Calculated properties

[r²SCAN] (10-10) ZrCoC surface (space group P-62m, #189), 5.1 Å slab: net magnetization = 0.33 μ_B/atom